Computed values

r²SCAN+rVV10 gives the ligand transfer F* + BCl3 → Cl* + BFCl2, which hands Cl to the added Zn atom (originally bonded to 5 F) on ZnF2(110) with one added ZnF2 unit (1.65 nm² cell) (remark: the product has a lower form) a length of the new Cl-Zn bond in the product of 2.09 Å.